First-principles data

TASK run on TiBiO3 (Pm-3m) finished: density of electronic states g(E) within roughly 0.2 eV on either side of the Fermi level = 0.508 states/eV per atom